Calculated properties

formula; space group; system; functional; remark; result
V_O–2H complex near the HfO2/Ge(001) interface; -; 0.4 Å deep in a-HfO2 from interface 1 (top (001) surface of Ge); HISS; "one site in one model; the passivant doesn't stay bonded at the defect; not checked against measurements"; passivation reaction energy (negative if exothermic) exchanging atoms with H2 molecules (Fermi level at mid-gap of Ge) -1.74 eV
bare tetragonal SrTiO3(001), TiO2-ended; -; ordered monolayer of the phosphonic acid C8H19O3P (R-PO(OH)2 → RPO3H* + H*, R = octyl, H* on a surface anion), areal density 4.95 nm⁻², 3-molecule supercell; optB88-vdW on rev-vdW-DF2 geometries; "this kind of calculation missed its lab check; such changes were mostly too negative; a proton has passed between the heads, so the equation gives their average form"; change in work function on coating (the step in the vacuum level, with no band bending) -0.74 eV
interstitial O atom in the vicinity of the a-HfO2/a-InGaZn4O7 interface; -; amorphous InGaZn4O7 side of interface 2, depth 5.1 Å, bound to 2 Ga and 2 Zn in the 0 charge state, 2 Ga and 2 Zn in the -2 state; HISS; "one site in one model; the defect moves or rebonds away from this site; the same calculation in HSE06 missed its lab check"; transition level above valence band of amorphous InGaZn4O7 (0/-2) 2.28 eV
amorphous SiO2 with 4.1 OH per nm²; -; "Sn atom (in Br2Sn; bonded to 2 Br, and to 2 O of the surface) of the adsorbed product of the step O-H* + O-SnBr3* → (O)2SnBr2* + HBr (earlier: SnBr4 binds at O-H and loses Br as HBr), coverage 0.69 per nm²"; r2SCAN ΔSCF on r2SCAN+rVV10 geometries; "its lab check passed, but had no case like this; one small patch, and a learned potential made the glass; the surface is metastable, as it has a lower form; its calibration, in a metal, may not carry over; the product may have lower forms"; core-level Sn 3d5/2 binding energy (from the vacuum level of the adsorbate-free surface, calibrated to one measured line) 494.31 eV
pristine GaN(10-10); -; "N atom (bonded to 2 C and Sn; one of 2 alike) of intact adsorbed Sn(NMe2)4, at a coverage of 1.01/nm²"; HSE06 ΔSCF on r2SCAN+rVV10 geometries; its lab check passed, but had no case like this; "core-level N 1s binding energy (from the vacuum level of the adsorbate-free surface, calibrated to one measured line) 403.04 eV; core-level N 1s binding-energy shift (relative to the substrate's own line) 1.26 eV"
gaseous PdF(hfac); -; name: fluoro(hexafluoroacetylacetonato)palladium; G0W0@ωB97X-D3(BJ)//ωB97X-D3(BJ); not checked against measurements; "binding energy of occupied level 19 (counted from the highest, with levels of like energy grouped) 19.3 eV; binding energy of occupied level 20 (counted from the highest, with levels of like energy grouped) 21.0 eV; binding energy of occupied level 21 (counted from the highest, with levels of like energy grouped) 21.7 eV; binding energy of occupied level 22 (counted from the highest, with levels of like energy grouped) 22.7 eV; binding energy of occupied level 23 (counted from the highest, with levels of like energy grouped) 24.4 eV; binding energy of occupied level 24 (counted from the highest, with levels of like energy grouped) 25.3 eV"
diamond-cubic Ge; -; As–vacancy pair (V_Ge–As_Ge), at the measured lattice, charge 0, spin 1/2, about Cs symmetry, nucleus: Ge with 4 Ge at 2.44 to 2.48 Å, 2.48 Å from the atom with the most spin, mean of 2 alike; DD-PBE0 on HSE06 geometries; "probably depends on the cell's size; sensitive to the k-mesh"; net spin on the atom (in its Voronoi cell) 0.041 electrons
t-HfO2 (001) slab in vacuum (P42/nmc, 6 cation layers); -; H2O adsorbed on both surfaces at 2 per 25 Å² each, indexed to lattice parameters 3.6, 3.6 and 5.2 Å; r2SCAN+rVV10; "not checked against measurements; the film left that phase as it relaxed, and what it became depends on the search"; "mean bond length in cation layer 1 (counted from the surface, mean of both faces) 2.116 Å; mean bond length in cation layer 2 (counted from the surface, mean of both faces) 2.106 Å; mean bond length in cation layer 3 (counted from the surface, mean of both faces) 2.108 Å"
tetragonal N3Nb4; I4/mmm, tetragonal; Os incorporated on the N sublattice (Os_N), most stable of the symmetry-inequivalent sites, chemical-potential limits from the pure elements or the onset of spontaneous vacancies, other compounds neglected; PBEsol on r2SCAN geometries; not checked against measurements; "solution energy (Nb-rich, Os from bulk Os) 5.75 eV; solution energy (N-rich, Os from bulk Os) 8.47 eV"
HfO4Zr; Pc, monoclinic; H–C defect pair (H_i–C_O), O site, CN = 1 Hf + 2 Zr, ⟨d⟩ = 2.11 Å, M = 0 μB (q = +1) and 1 μB (q = 0); HSE06; "a lower electronic state was found; one charge is never the lowest (negative U); such energies were too low in their lab check"; vertical photoionization energy (electron release from charge 0) 4.90 eV
SiHCl3 adsorbed on Si-terminated MnP-type RhSi(011) (axes b < a < c) precovered with 3.8 PF3 per nm²; -; surface cell area 1.58 nm²; rev-vdW-DF2; -; "net Bader charge on the adsorbate 0.02 e; work function change on adsorption -0.19 eV; highest harmonic wavenumber of the adsorbate 2236 cm-1"
the gas-phase ligand exchange ReCl5 + BH3 → ReHCl4 + BH2Cl; -; -; transition-state theory with Eckart tunneling on PBE0-D3(BJ)//ωB97X-D3(BJ) (ωB97X-V for some structures); "not checked against measurements; overstated, as the saddle lies below the reactants; strong spin-orbit coupling is left out"; "log10 of the rate constant in cm³ molecule⁻¹ s⁻¹ (100 °C, high-pressure limit) -10.9; log10 of the rate constant in cm³ molecule⁻¹ s⁻¹ (200 °C, high-pressure limit) -11.1; log10 of the rate constant in cm³ molecule⁻¹ s⁻¹ (300 °C, high-pressure limit) -11.2; log10 of the rate constant in cm³ molecule⁻¹ s⁻¹ (400 °C, high-pressure limit) -11.3"
3C-CSi; F-43m, cubic; vanadium incorporated on the Si sublattice, total magnetic moment 1 μB for q = 0 and 2 μB for q = -1; HISS; this method missed its lab check; "transition level above valence band (0/-1) 2.11 eV; transition level below conduction band (0/-1) 0.64 eV"
gallium and lanthanum co-doped zinc blende AlN, 16.7 at.% Ga and 16.7 at.% La on the cation sublattice; -; relaxed lattice parameters and positions (zero stress), one Al32Ga8La8N48 SQS, no configurational averaging; r2SCAN+rVV10; -; "mean Bader charge of Al 2.48 e; mean Bader charge of La 1.80 e; mean Bader charge of Ga 1.59 e; mean Bader charge of N -2.22 e"
OH-terminated anatase TiO2(001) with 4.7 terminal OH groups per nm²; -; "reaction O-Ti(OiPr)3* → O-Ti(OH)(OiPr)2* + MeCH=CH2 (alkene elimination; following O-H* + Ti(OiPr)4 → O-Ti(OiPr)3* + iPrOH; the grafted Ti is bonded to one O and one OH of the surface), 1.28 nm² surface cell"; r2SCAN+rVV10; -; "zero-point correction to the activation barrier (from an intermediate) -0.20 eV; zero-point correction to the reaction energy (to the separated products) -0.15 eV"
Si(111):H (one H per top Si atom) after exchange of 5.2 H per nm² for F; -; one impact of a neutral 25 eV Ar atom, perpendicular impact on a slab at 0 K, lateral offsets of 1.28 Å from F lying 1.6 Å above the uppermost host atom and 1.25 Å from Si lying 0.1 Å below it, depth positive below that atom; r2SCAN molecular dynamics; one trajectory, not a mean; "gain in potential energy (at 1.2 fs) -0.01 eV; gain in potential energy (at 7.1 fs) 0.09 eV; gain in potential energy (at 13 fs) 1.03 eV; gain in potential energy (at 19 fs) 4.00 eV; gain in potential energy (at 21.5 fs) 4.59 eV; gain in potential energy (at 25.5 fs) 3.51 eV"
surface obtained by adding 6.1 Br atoms per nm² to bare Cu(111); -; recoil ejection of CuBr from the surface, kick along the outward normal to the group CuBr as a whole with ligands that it shared with its neighbours, which has 9 Cu-Cu and 2 Br-Cu bonds to the surface and whose Cu lies 2.03 Å below the highest atom, 0.66 nm² cell at 0 K; r2SCAN molecular dynamics; "this method missed its lab check on differences between elements' cohesive energies; it passes close to another atom; the threshold for a recoil of one of its atoms alone could be quite different"; "threshold recoil energy 6.07 eV; ratio of the threshold recoil energy to the frozen-atom removal energy 1.28"
amorphous mixed oxide of indium, gallium and zinc in the atomic proportions 2:2:1; -; O atom (neighbours Ga at 1.86 Å (which has 4 O), Ga at 1.88 Å (4 O), In at 2.18 Å (5 O)), undefected host, quenched structure no. 6, broadening width 1 eV, energies corrected to reproduce the experimental peak in ZnO; LAK with a full core hole on r2SCAN geometries; "not checked against measurements; a learned potential made the glass"; "peak cross-section of the O K-edge absorption (1st of 3 peaks) 0.96 Mb; peak cross-section of the O K-edge absorption (2nd of 3 peaks) 1.01 Mb; peak cross-section of the O K-edge absorption (3rd of 3 peaks) 0.37 Mb"
clean RuAl(110); -; ordered monolayer of the thiol C11H24S (R-SH → RS* + ½ H2, R = undecyl), areal density 3.99 nm⁻², 1-molecule supercell; rev-vdW-DF2; "this kind of calculation missed its lab check; r2SCAN+rVV10's magnetism here may be an artefact"; monolayer thickness (from the uncoated surface's top atom to the molecules', not counting H) 12.1 Å
monoclinic GaInO4Zn; P2/m, monoclinic; Zn–Sn defect pair (Zn_Ga–Sn_Ga), Ga and Zn ordered in rows, charge +1, spin 1/2, about C1 symmetry, nucleus: O with 1 Zn at 1.97 Å and 3 In at 2.17 to 2.19 Å, 2.87 Å from the atom with the most spin; HSE06; -; "principal ¹⁷O hyperfine value (smallest in size) 2.49 MHz; principal ¹⁷O hyperfine value (middle in size) 2.61 MHz; principal ¹⁷O hyperfine value (largest in size) -20.4 MHz; core-polarization part of the isotropic ¹⁷O hyperfine coupling 6.44 MHz"
beta-N4Si3; -; O–Mg defect pair (O_i–Mg_Si), charge -1, spin 1/2, about Cs symmetry, nucleus: Si with 4 N at 1.71 to 1.79 Å, 2.5 Å from the atom with the most spin, mean of 2 alike; r2SCAN on HSE06 geometries; -; net spin on the atom (in its Voronoi cell) 0.008 electrons
reaction Ru(chd)(CO)3* → Ru(cyclo[CH2CHCHCHCHCH])(CO)3* + H* on Ru(10-15); -; chd: 1,3-cyclohexadiene; RPBE//rev-vdW-DF2; "this method puts whole depositions too far uphill; an adsorbate's ring lies on the surface, and has nearly left its metal"; reaction energy (each species adsorbed separately) -0.21 eV
O vacancy near the interfaces of Hf0.5Zr0.5O2 over SiO2 on Si(001); -; 0.1 Å on the Hf0.5Zr0.5O2 side of interface 2, the first interface of SiO2 with Hf0.5Zr0.5O2; r²SCAN; "one site in one model; one charge is only metastable; the glass itself may hold the carrier; the defect moves or rebonds away from this site; includes a wider rearrangement of the stack; a lower structure may be missing; the same calculation in HSE06 missed its lab check"; transition level above valence band of Si (+2/+1) 0.87 eV
aqueous cleavage of the Si-N bond of Si(OSi(OH)3)(OH)2-NHSiH3 (a cluster model of nitride with silica on it) by water (helped by NH3); -; plus 3 explicit H2O, etchant conc. 1 M, proceeding associatively; r2SCAN-D4/SMD//B3LYP-D4; this method missed its lab check; "Gibbs energy of the reactant complex relative to the separated reactants (25 °C) -2.9 kJ/mol; Gibbs energy of the first transition state relative to the separated reactants (Si-O forms and H transfer, 25 °C) 38.2 kJ/mol; Gibbs energy of the first intermediate relative to the separated reactants (adduct, 25 °C) 23.1 kJ/mol; Gibbs energy of the second transition state relative to the separated reactants (H transfer, 25 °C) 39.4 kJ/mol; Gibbs energy of the second intermediate relative to the separated reactants (adduct, 25 °C) 11.0 kJ/mol; Gibbs energy of the product complex relative to the separated reactants (25 °C) -34.0 kJ/mol"